Simulation summary

| Compound | System | Theory | Sn-O distance (bond to the leaving group) [Å] | Magnitude of the imaginary frequency [cm-1] | Sn-Cl distance (forming bond) [Å] | Angle between the forming bond and the bond to the leaving group [degrees] |
|---|---|---|---|---|---|---|
| TS1 structure for attack of HCl on SnF3-OSn(OH)3 (a molecular model of SnO2) leading to Sn–O cleavage in water | 3 further explicit waters, etchant at 1 mol/L, its parts already together, a path on which the metal first binds the new group; at this point: Sn-Cl forms | B3LYP-D4/C-PCM | 2.097 | 70 | 3.496 | 70 |